Calculated properties

Compound  Symmetry  Theory  Remark  Result
BaCaPt4  F-43m  r²SCAN  -  wavelength (dip in reflectance) 440 nm; reflectance (dip in reflectance) 39 %
Ni2FeTi3(PO4)6  R3  r²SCAN+U  -  mean electron mass 40.00 m_e
monoclinic BiRuSe  No. 14  r²SCAN  -  bulk over shear modulus 1.58; longitudinal sound speed 4.62 km/s; transverse sound speed 2.71 km/s; mean sound speed 3.00 km/s; Debye temperature 323 K; minimum lattice thermal conductivity 0.73 W/(m K)
monoclinic CoRuP$_{4}$  No. 10  r²SCAN  -  reflectance (450 nm) 45 %; reflectance (550 nm) 43 %; reflectance (633 nm) 43 %; reflectance (650 nm) 43 %
orthorhombic Mn$_{2}$PuO$_{6}$  No. 58  r²SCAN+U  -  mean Bader charge (Mn) 1.85 e; mean Bader charge (Pu) 2.64 e; mean Bader charge (O) -1.06 e
Li4Tb3SbS8  R-3m  HSE  4f levels left out  calculated band gap 2.25 eV
ScNiAlN  P4/nmm  r²SCAN  -  resistivity times mean free path along worst axis 21.8 ×10⁻¹⁶ Ω m²
hexagonal Mg$_{6}$PdCd$_{2}$  No. 189  r²SCAN  -  electrons per atom (filled shells, Pd 4d) 9.7; band centre from the Fermi level (filled shells, Pd 4d) -3.24 eV; electrons per atom (filled shells, Cd 4d) 10; band centre from the Fermi level (filled shells, Cd 4d) -9.27 eV
monoclinic Ni$_{7}$Sn$_{3}$  No. 12  r²SCAN  -  mean Bader basin volume (Ni) 12.1 Å³; mean Bader basin volume (Sn) 15.6 Å³
tetragonal LaNiIrGe$_{2}$  No. 129  r²SCAN  -  mean Bader basin volume (La) 20.2 Å³; mean Bader basin volume (Ni) 14.8 Å³; mean Bader basin volume (Ir) 20.6 Å³; mean Bader basin volume (Ge) 16.4 Å³
Rb2NaRhF6  Fm-3m  r²SCAN  -  distance to the next valence band 0.00 eV
orthorhombic LaTa$_{2}$N$_{4}$  No. 63  r²SCAN  metallic, and in good metals electrons carry most of the heat  bulk over shear modulus 1.69; longitudinal sound speed 6.50 km/s; transverse sound speed 3.74 km/s; mean sound speed 4.15 km/s; Debye temperature 534 K; minimum lattice thermal conductivity 1.4 W/(m K)
UV2Se6  C2/m  r²SCAN+rVV10  -  site moments (U) 1.45 μB; site moments (V) 1.45 μB
Ti2Co2Pt  P4/mbm  r²SCAN  -  reflectance (450 nm) 57 %; reflectance (550 nm) 54 %; reflectance (633 nm) 55 %; reflectance (650 nm) 55 %
triclinic C$_{16}$H$_{23}$N$_{3}$O$_{6}$  No. 1  r²SCAN+rVV10  -  gap slope with pressure -47.6 meV/GPa; calculated gap slope with log volume 0.63 eV; calculated least direct gap slope with log volume 0.63 eV; hydrostatic bulk modulus 13.3 GPa
monoclinic AgS$_{2}$IO$_{8}$  No. 12  r²SCAN+rVV10  -  energy of formation -0.99 eV/atom
tetragonal Ce$_{3}$Ta$_{2}$N$_{6}$  No. 139  r²SCAN  -  nearest neighbours (Ta–N) 1.95 Å; nearest neighbours (Ce–N) 2.36 Å
orthorhombic Ca$_{2}$LaTaN$_{4}$  No. 31  r²SCAN shifted to the HSE06 gap  -  refractive index at 589 nm (along a) 2.46; refractive index at 589 nm (along b) 2.39; refractive index at 589 nm (along c) 2.40
monoclinic Na$_{2}$MnGe$_{2}$S$_{6}$  No. 9  r²SCAN  -  volume 23.7 Å³/atom
trigonal K$_{2}$LiCrCl$_{6}$  No. 164  HSE  -  calculated band gap 4.10 eV
hexagonal Ca$_{2}$PdAl$_{3}$  No. 194  r²SCAN  -  electrons per atom (filled shells, Pd 4d) 9.4; band centre from the Fermi level (filled shells, Pd 4d) -3.45 eV; electrons per atom (filled shells, Al 3p) 2.7; band centre from the Fermi level (filled shells, Al 3p) -2.58 eV
tetragonal Sr$_{2}$NiPd$_{4}$Ga$_{3}$  No. 115  r²SCAN  -  volume 19.3 Å³/atom
orthorhombic Hf$_{6}$MnZn$_{5}$  No. 71  r²SCAN  -  electrons per atom (filled shells, Hf 5d) 3.5; band centre from the Fermi level (filled shells, Hf 5d) -2.00 eV; electrons per atom (filled shells, Mn 3d) 6.0; band centre from the Fermi level (filled shells, Mn 3d) -1.43 eV; electrons per atom (filled shells, Zn 3d) 9.9; band centre from the Fermi level (filled shells, Zn 3d) -7.38 eV
Pt2CuZn3  P-3m1  r²SCAN  -  energy of formation -0.45 eV/atom